crystal, symmetry, case, functional, DOS within ~0.2 eV of EF [states/eV per atom]
Y2Hf2N3, C2/m, "(010) surface, 6.7 Å film", r2SCAN meta-GGA, 0.452